First-principles data

Calculations on Na₃NiRh₃S₈ (No. 166) with r2SCAN with spin–orbit coupling yield a valence spin splitting of 0.00 meV, a valence spin splitting coefficient α of 0.00 eV Å, a conduction spin splitting of 0.00 meV and a conduction spin splitting coefficient α of 0.00 eV Å.